Calculated properties

- LiYCl$_2$ (P6$_3$/mmc), without spin polarization: DFT-r2SCAN compression modulus 45 GPa
- DyLuS$_2$ (P4/mmm): DFT-r2SCAN (remark: 4f levels left out) theoretical band gap 0.00 eV